At the LDA level, Pb2Cd2Sn4TeS7 (Cm) (remark: doubtful: it includes the strain energy of another functional's geometry) shows an E_mix (ref. PbCdSn2Te4 and PbCdSn2S4, both Imma) of 17.28 meV/atom.